Q: What does r2SCAN ΔSCF on r2SCAN+rVV10 geometries give for a Cl atom (bonded to Al; accepting an H bond from O; one of 3 alike) of intact adsorbed AlCl3 on hydroxylated anatase TiO2(001), with 4.7 terminal OH per nm² (coverage 0.78 per nm²) (remark: not checked against measurements; the real surface's full reconstruction is left out)?
A: The Cl 2p3/2 BE shift (reference: Cl attached to Al in AlCl3 vapor) is -2.06 eV, the initial-state contribution to the Cl 2p3/2 core-level shift relative to Cl bonded to Al in gas-phase AlCl3 is -0.86 eV and the core-hole screening part of the Cl 2p3/2 CLS relative to Cl bonded to Al in an isolated AlCl3 molecule is -1.20 eV.

Task: estimate the r2SCAN result for tungsten impurity at the CSL Σ9 (114)[1-10] symmetric tilt boundary in fcc iridium (substituting for Ir 1.8 Å from the boundary plane, one solute atom per 1.25 nm²) (remark: this method missed its lab check).
Answer: segregation energy from substitutional solution in bulk iridium (negative when the solute is bound) 0.00 eV